First-principles data

When LaFeCo2 [No. 12] is calculated with HSE06 hybrid DFT (remark: doubtful), the volume per atom is 20.1 Å3/atom. When InAl2B2N5 [Imm2] is calculated with DFT (PBEsol), the lowest Γ-point phonon frequency excluding acoustic modes (imaginary reported as negative) is 134.4 cm⁻¹, the mean electronic dielectric constant ε_∞ is 5.700 and the polarization-averaged long-wavelength refractive index is 2.387. When SrAuSb [No. 187] is calculated with DFT (PBEsol), the bulk modulus is 54 GPa. When HgGaAlSeTe3 [No. 1] is calculated with mBEEF, the hole conductivity effective mass (directional harmonic mean) is 0.345 mₑ.